| Compound | Symmetry | System | Functional | Mean distance to the nearest neighbour [Å] | Shortest distance from O to its first shell of neighbours [Å] | Longest distance from O to its first shell of neighbours [Å] |
|---|---|---|---|---|---|---|
| sodium niobate (NaNbO₃) | No. 99 | +1.8% shear strain between [001] and [110] | HSE06 | 1.997 | 1.824 | 2.012 |